Calculated properties

a (001)-oriented BaTiO3/BaZrO3 perovskite superlattice (alternating 3 and 1 cation planes, zero stress) was studied in r²SCAN+rVV10 (remark: not checked against measurements), where its formation energy relative to 0.75 perovskite BaTiO3 + 0.25 perovskite BaZrO3 equals 32.3 meV per formula unit.